DFT results

| Crystal | Case | Functional | Remark | Stacking energy (enthalpy) relative to AbA BcB [meV per unit cell] | Interlayer gap Δz between the interfacial atomic planes [Å] |
|---|---|---|---|---|---|
| a bilayer of WSSe (Se-W-S from the bottom) on WSSe (S-W-Se from the bottom) in AbA AbA stacking | under a vertical pressure of 2 GPa, sites lettered from the bottom, anions in capitals | r2SCAN+rVV10 | not checked against measurements | 122.28 | 3.626 |
| bilayer MoSSe in AbA/AbA stacking with the Se planes facing (bottom layer S-Mo-Se, top layer Se-Mo-S, read upward) | under a vertical pressure of 4 GPa, sites lettered from the bottom, anions in capitals | optB86b-vdW | not checked against measurements; sensitive to the choice of valence shells | 192.53 | 3.433 |